Calculated properties

A random alloy of Cr0.5Mn0.5Au4 in I4/m was studied in r2SCAN, where its energy of formation equals -0.1 eV per atom. The random-alloy phase of As2S2.833O0.167 in P21/c was studied in r2SCAN+rVV10, where its energy of formation equals -0.2 eV per atom. CoTaS4 in Pmn21 was studied in r2SCAN+rVV10, where its energy of formation equals -0.9 eV per atom. Within r2SCAN, the random-alloy phase of VNbO5 in C2/c is found to have an energy of formation of -2.6 eV per atom. Within r2SCAN, a random alloy of Ca4Ir0.5Pd0.5O6 in R-3c is found to have an energy of formation of -2.6 eV per atom. NaH2Cl in Cmcm was studied in r2SCAN+rVV10, where its energy of formation equals -1.0 eV per atom. Within r2SCAN, the random-alloy phase of Mn0.5Fe0.5Sn2 in I4/mcm is found to have an energy of formation of 0.1 eV per atom. Within r2SCAN+rVV10, MgMoO4 in C2/c is found to have an energy of formation of -2.5 eV per atom. Experiment gives MgMoO4 (C2/m) a formation enthalpy of -1401.2 kJ/mol (298 K). The random-alloy phase of Bi2Te2Se0.6S0.4 in R-3m was studied in r2SCAN+rVV10, where its energy of formation equals -0.3 eV per atom. Within r2SCAN, the random-alloy phase of Sr0.743Ba0.257O2 in I4/mmm is found to have an energy of formation of -2.1 eV per atom. Nb3TeI4Cl3 in P3m1 was studied in r2SCAN+rVV10, where its energy of formation equals -1.0 eV per atom. Na2Pd(OH)6 in P-3 was studied in r2SCAN+rVV10, where its energy of formation equals -1.2 eV per atom. Hf3TiN4 in R-3m was studied in r2SCAN, where its energy of formation equals -1.9 eV per atom. Within r2SCAN+rVV10, TaSe2 in R-3m is found to have an energy of formation of -0.9 eV per atom. The random-alloy phase of Ga0.633Au0.367Sb in F-43m was studied in r2SCAN+rVV10 (remark: Its Au was calculated without spin, though such an ion may have a moment. In our three tests the state with spin was the lower, so these values may be a wrong state's), where its energy of formation equals 0.0 eV per atom. Within r2SCAN+U, a random alloy of LaV0.625Y0.375O3 in Pnma is found to have an energy of formation of -3.4 eV per atom. A random alloy of ScSe0.233As0.767 in Fm-3m was studied in r2SCAN, where its energy of formation equals -1.7 eV per atom. The random-alloy phase of CoCuMnSn in Fm-3m was studied in r2SCAN, where its energy of formation equals -0.1 eV per atom. The random-alloy phase of (Mo0.75W0.25)2B in I4/mcm was studied in r2SCAN (remark: The cell didn't keep the structure that is given, since the atoms of one kind of site moved 0.18 Å together, so its values are those of a distorted form), where its energy of formation equals -0.3 eV per atom. La4C2Br5 in Immm was studied in r2SCAN+rVV10, where its energy of formation equals -1.7 eV per atom. A random alloy of Ti1.5Al0.5O3 in P-1 was studied in r2SCAN+U, where its energy of formation equals -3.2 eV per atom. The random-alloy phase of LaV0.25Ti0.75O3 in Pnma was studied in r2SCAN+U, where its energy of formation equals -3.5 eV per atom. The random-alloy phase of La3Ir0.5Nb0.5O7 in Cmcm was studied in r2SCAN, where its energy of formation equals -3.2 eV per atom. Within r2SCAN+rVV10, CuCrO4 in Imma is found to have an energy of formation of -1.4 eV per atom.